Q: What does RPBE give for an ordered alloy with B on 1 of 32 Si sites in Si [Fd-3m] (neutral Si31B cell of symmetry I-43m, in tension along [111], other stresses relaxed) (remark: past the peak, where the crystal may have given way)?
A: The true axial stress σt under 17.2% tensile strain is 16.7 GPa.